Compound & Symmetry & Theory & Remark & E_form [eV atom⁻¹] \\
\hline
Sn2In2Pd & I4mm, No. 107 & optB88-vdW & doubtful: it includes the strain energy of another functional's geometry & -0.11 \\
Zn2AsI & P3m1, No. 156 & r2SCAN+D3(BJ) & doubtful: it includes the strain energy of another functional's geometry & -0.40 \\
ReWTe4 & P-6m2, No. 187 & GGA-PBE & doubtful: it includes the strain energy of another functional's geometry & 0.16 \\
Nb2Al2Pb3BaO12 & I4mm, No. 107 & GGA-PBEsol & - & -2.41 \\
AlGaIn2N4 & P3m1, No. 156 & LDA & doubtful: it includes the strain energy of another functional's geometry & -0.78 \\
Cd4SSeTe2 & P3m1 & GGA-PBEsol & - & -0.46 \\
V2CP MAX phase & P63/mmc, No. 194 & LAK & - & -0.73 \\
SnSrO2 & R3m, No. 160 & MACE-MPA-0 (machine-learned potential) & - & -2.01 \\
AsZrN2Cl & I-4m2 & SevenNet-l3i5 (machine-learned potential) & - & -0.39 \\
PtNiGeSi & P21 & SCAN & doubtful: it includes the strain energy of another functional's geometry & -0.34 \\
Sr2TiSnO6 & C2/m & RPBE & doubtful: it includes the strain energy of another functional's geometry & -2.46 \\
Re2Na2AsP & P4mm, No. 99 & GGA-PBE & - & -0.13 \\
Sc4O3S3 & P2/m & r²SCAN & - & -2.68 \\
RbCuAlN2 & P-4m2 & LDA & - & -0.38 \\
AlGaN2 & P-6m2 & PET-MAD-S 1.6 (machine-learned potential) & doubtful: it includes the strain energy of another functional's geometry & -0.64 \\
TaSnTe4 & P3m1 & GGA-PBEsol & doubtful: it includes the strain energy of another functional's geometry & -0.14 \\
NiPtHf2Si4 & Pm, No. 6 & SevenNet-l3i5 (machine-learned potential) & - & -0.56 \\
Hf2CN & Cm, No. 8 & r²SCAN & doubtful: it includes the strain energy of another functional's geometry & -1.38 \\
Zr5SiN8 & R-3m, No. 166 & GGA-PBE & doubtful: it includes the strain energy of another functional's geometry & -1.30 \\
SnMgSe2 & P-6m2 & r2SCAN+rVV10 & - & -0.69 \\
Ti3ZrSi2Ge2 & Pmm2, No. 25 & PET-OMAD-S (machine-learned potential) & - & -0.57 \\
ScInN2 & R-3m & LAK & doubtful: it includes the strain energy of another functional's geometry & -1.00 \\
LiKS2 & P3m1, No. 156 & GGA-PBEsol & - & -0.82 \\
ZnCaNI & R3m, No. 160 & GGA-PBE & - & -0.56 \\
In8P5As3 & Pm, No. 6 & r2SCAN+rVV10 & doubtful: it includes the strain energy of another functional's geometry & -0.33 \\
Al4SeS3 & P3m1 & PET-OMat-S+D3(BJ) (machine-learned potential) & - & -0.84 \\
SnWS2Se2 & P2/m & PET-OMat-S (machine-learned potential) & doubtful: it includes the strain energy of another functional's geometry & -0.32 \\
Pb2CdF6 & I4/mmm & SevenNet-0 (machine-learned potential) & - & -2.20 \\
Sc2YLaO6 & P4/mmm, No. 123 & MS2 & doubtful: it includes the strain energy of another functional's geometry & -3.40 \\
SiNbCN & P4/mmm, No. 123 & GGA-PBE & - & 0.05 \\
GaSc2N3 & C2/m, No. 12 & PET-OMAD-S (machine-learned potential) & - & -1.43 \\
CuNaH2O2 & Pm, No. 6 & SevenNet-l3i5 (machine-learned potential) & - & -0.91 \\